formula, system, functional, remark, "relative Gibbs energy of the post-reaction complex (25 °C, separated reactants as zero) [kJ mol⁻¹]"
"aqueous Zr(OH)F2-OZr(OH)3 + F⁻ reaction (Zr–O cleavage, ZrO2 cluster model)", "3 extra explicit H2O, [etchant] = 1 M, incoming ligand coordinates to the metal first", PBE0-D3(BJ)/SMD//B3LYP-D4, "this method missed its lab check; includes the metal's uptake of water; the metal may hold too few waters; forms with a further bridge, which can be much lower, were left out", -66.4